HSE06-D3(BJ)//r2SCAN+rVV10 gives the reaction Ga(HCOO)2* + F* + HCOOH(g) → Ga(HCOO)3* + HF(g) at a top Ga atom (originally bonded to 5 F) on fivefold site on the (01-12) surface of GaF<sub>3</sub> (2.01 nm² cell) (remark: not checked against measurements; a state may be metastable) a reaction energy of the ligand's uptake of 0.46 eV.
HSE06-D3(BJ)//r2SCAN+rVV10 predicts that the reaction Hf(acac)3* + F* + Sn(acac)2(g) → Hf(acac)4* + SnF(acac)(g) at a top Hf atom (originally bonded to already come out onto the surface, 6.3 Å from its site, and has 6 F) on surface-fluorinated monoclinic HfO<sub>2</sub>(-111) (F coverage: 18.3 atoms/nm²) (in a rebuilt form of the surface, 1.31 nm² cell) (remark: not checked against measurements; a state may be metastable; crowded by its periodic images; the surface has many rebuilt forms, and lower ones may exist; the surface is metastable, as it has a lower form) has a reaction energy of the ligand's uptake of 0.48 eV.
rev-vdW-DF2//r2SCAN+rVV10 predicts that the reaction Sc* + PMe3(g) → Sc(PMe3)* at a top Sc atom (originally bonded to 5 F) on fivefold site on the (100) surface of ScF<sub>3</sub> (1.62 nm² cell) (remark: not checked against measurements) has a reaction energy of the ligand's uptake of -1.50 eV.
r2SCAN+rVV10 predicts that the reaction Co* + Cl* + Hacac(g) → Co(acac)* + HCl(g) at the added Co atom (originally bonded to 4 Cl) on CoCl2(10-14) with one added CoCl2 unit (1.49 nm² cell) (remark: not checked against measurements) has a reaction energy of the ligand's uptake of -0.78 eV.